Computed values

We ran r²SCAN on BaSrGe<sub>2</sub> (#26) and found that its partial DOS of Ba 5d states at E<sub>F</sub> per eV and Ba atom is 0.32, its partial DOS of Sr 4d states at E<sub>F</sub> per eV and Sr atom is 0.25, its partial DOS of Ge 4s states at E<sub>F</sub> per eV and Ge atom is 0.018 and its partial DOS of Ge 4p states at E<sub>F</sub> per eV and Ge atom is 0.13.
When Hf9InAl2 (P4/mmm) is calculated with r²SCAN, the partial DOS of Hf 5d states at E<sub>F</sub> per eV and Hf atom is 0.85, the partial DOS of In 5s states at E<sub>F</sub> per eV and In atom is 0.020, the partial DOS of In 5p states at E<sub>F</sub> per eV and In atom is 0.26 and the partial DOS of Al 3p states at E<sub>F</sub> per eV and Al atom is 0.23.
We ran r²SCAN on Mg<sub>4</sub>Zn<sub>2</sub>Al (#166) and found that its partial DOS of Zn 3d states at E<sub>F</sub> per eV and Zn atom is 0.006 and its partial DOS of Al 3p states at E<sub>F</sub> per eV and Al atom is 0.27.
When MgPt5Au2 (I4/mmm) is calculated with r²SCAN, the partial DOS of Pt 5d states at E<sub>F</sub> per eV and Pt atom is 1.15 and the partial DOS of Au 5d states at E<sub>F</sub> per eV and Au atom is 0.24.
We ran r²SCAN on Sr<sub>5</sub>Ge<sub>4</sub> (#62) and found that its partial DOS of Sr 4d states at E<sub>F</sub> per eV and Sr atom is 0.35, its partial DOS of Ge 4s states at E<sub>F</sub> per eV and Ge atom is 0.004 and its partial DOS of Ge 4p states at E<sub>F</sub> per eV and Ge atom is 0.64.
When WCrCo<sub>2</sub> (#123) is calculated with r²SCAN, the partial DOS of W 5d states at E<sub>F</sub> per eV and W atom is 0.32, the partial DOS of Cr 3d states at E<sub>F</sub> per eV and Cr atom is 0.56 and the partial DOS of Co 3d states at E<sub>F</sub> per eV and Co atom is 0.51.
We ran r²SCAN on Ba3In2Ge3 (Cmcm) and found that its partial DOS of Ba 5d states at E<sub>F</sub> per eV and Ba atom is 0.21, its partial DOS of In 5s states at E<sub>F</sub> per eV and In atom is 0.016, its partial DOS of In 5p states at E<sub>F</sub> per eV and In atom is 0.072, its partial DOS of Ge 4s states at E<sub>F</sub> per eV and Ge atom is 0.011 and its partial DOS of Ge 4p states at E<sub>F</sub> per eV and Ge atom is 0.15.
We ran r²SCAN on Y<sub>2</sub>MgIr<sub>3</sub>Ga<sub>4</sub> (#115) and found that its partial DOS of Y 4d states at E<sub>F</sub> per eV and Y atom is 0.64, its partial DOS of Ir 5d states at E<sub>F</sub> per eV and Ir atom is 0.51, its partial DOS of Ga 4s states at E<sub>F</sub> per eV and Ga atom is 0.038 and its partial DOS of Ga 4p states at E<sub>F</sub> per eV and Ga atom is 0.43.
We ran r²SCAN on NbCrMn (#74) and found that its partial DOS of Nb 4d states at E<sub>F</sub> per eV and Nb atom is 0.91, its partial DOS of Cr 3d states at E<sub>F</sub> per eV and Cr atom is 1.21 and its partial DOS of Mn 3d states at E<sub>F</sub> per eV and Mn atom is 0.78.
We ran r²SCAN on Ca<sub>2</sub>Y<sub>3</sub>Sn<sub>4</sub> (#14) and found that its partial DOS of Ca 3d states at E<sub>F</sub> per eV and Ca atom is 0.16, its partial DOS of Y 4d states at E<sub>F</sub> per eV and Y atom is 0.49, its partial DOS of Sn 5s states at E<sub>F</sub> per eV and Sn atom is 0.011 and its partial DOS of Sn 5p states at E<sub>F</sub> per eV and Sn atom is 0.15.
We ran r²SCAN+rVV10 on BaSrPd (#12) and found that its partial DOS of Ba 5d states at E<sub>F</sub> per eV and Ba atom is 0.42, its partial DOS of Sr 4d states at E<sub>F</sub> per eV and Sr atom is 0.30 and its partial DOS of Pd 4d states at E<sub>F</sub> per eV and Pd atom is 0.027.
When PtAl<sub>3</sub> (#11) is calculated with r²SCAN, the partial DOS of Pt 5d states at E<sub>F</sub> per eV and Pt atom is 0.12 and the partial DOS of Al 3p states at E<sub>F</sub> per eV and Al atom is 0.19.